Crystal & System & Method & Remark & Core-level N 1s binding-energy shift (relative to N bonded to 2 C and Hf in gaseous Hf(NEt2)4) [eV] & Initial-state part of the N 1s shift (relative to N bonded to 2 C and Hf in gaseous Hf(NEt2)4) [eV] & Final-state (screening) part of the N 1s shift (relative to N bonded to 2 C and Hf in gaseous Hf(NEt2)4) [eV] \\
\hline
α-cristobalite SiO2(101) surface with 4.9 single silanol groups per nm² & N atom (in C12H29HfN3; bonded to 2 C and Hf; N-C 1.38 to 1.46 Å, N-Hf 2.10 Å) of the adsorbed product of the step O-Hf(NEt2)3* + H → O-Hf(NEt2)2(NEtCHMe)* + H2 (earlier: Hf(NEt2)4 binds at O-H and loses NEt2 as HNEt2), coverage 0.61 per nm² & r²SCAN ΔSCF on r²SCAN+rVV10 geometries & not checked against measurements; the product may have lower forms & 0.82 & 1.40 & -0.58 \\